First-principles data

rutile SnO2 [P42/mnm], Cd substituting for Sn (Cd_{Sn}), charge 0, spin 1, about D2h symmetry, nucleus: Sn with 6 O at 2.06 Å, 7.07 Å from the atom with the most spin, mean of 2 alike by HSE (remark: the isotropic part lacks core polarization) => tin-119 hyperfine tensor eigenvalue with the smallest absolute value 21.7 MHz, ¹¹⁹Sn hyperfine A-tensor eigenvalue with the second-largest absolute value 26.4 MHz, largest-magnitude ¹¹⁹Sn A-tensor principal component 26.7 MHz